SCAN+rVV10 gives Pb7SnS6Se2 (P2/m) a calculated largest energy gap near the Fermi level of 0.328 eV and a calculated gap between the highest occupied and lowest unoccupied levels of 0.328 eV.
DFT (PBEsol) gives a (0 1 0) slab of HfNbTi2C4 (Cm, #8) (film 4.7 angstroms in thickness) a surface energy σ of 3.9 J m⁻².
r2SCAN meta-GGA predicts that Tl at the Ga position in MgIn9Ga2 (P4/mmm, #123) (on 1 of 4 sublattice sites) has an average distance from the dopant site to its 12 nearest neighbors of 3.336 angstrom and an atomic volume change ΔΩ/Ω0 of 2.522 %.
rVV10 predicts that Ge at the S position (site 1 of 2) in tantalum disulfide (R-3m, #166) (with 25% germanium) has a density of electronic states g(E) within roughly 0.4 eV on either side of the Fermi level of 0.514 states/eV per atom.
PBEsol+DMFT predicts that FeIr3 (Pm-3m) has a largest local d moment surviving at long times in the paramagnet of 0.780 μ_B and a max. instantaneous d moment of 2.010 μ_B.
r2SCAN meta-GGA gives neutral Co on the Al site (site 1 of 3) in NbCo4Al5 (P4/mmm, #123) (supercell of 40 atoms) a density of electronic states g(E) within roughly 0.4 eV on either side of the Fermi level of 0.419 states/eV per atom, a DOS spin polarization near EF of 27.66 %, a net spin magnetisation per cell of 9.392 μ_B and a highest spin moment of any atom of 2.214 μ_B.
v2-sregTM predicts that RbO2F2 (C2/m) has a density of electronic states g(E) within roughly 0.2 eV on either side of the Fermi level of 0.862 states/eV per atom.
r2SCAN meta-GGA gives a (0 1 0) slab of Hf2PtGe2 (C2/m, #12) (film 8.1 angstroms in thickness) an average nearest-neighbor distance of 2.593 angstrom, a z_max − z_min of the slab's atomic positions of 6.816 angstrom and a minimum interatomic distance of 2.397 angstrom.
N12-SX gives Rb2ZnP2Se6 (P-1, #2) a calculated largest energy gap near the Fermi level of 2.841 eV and a calculated gap between the highest occupied and lowest unoccupied levels of 2.841 eV.
optPBE-vdW gives Ta8Rh2GaSn (P422, #89) a V/N of 18 Å³/atom.
evGW0@PBEsol predicts that InAl4P4Sb (Imm2) has a calculated VBM–CBM gap of 0.7 eV.
AM05 gives As at the P position (site 2 of 2) in zirconium monophosphide (R3m, #160) (on 1 of 14 sublattice sites) a density of electronic states g(E) within roughly 0.4 eV on either side of the Fermi level of 0.302 states/eV per atom.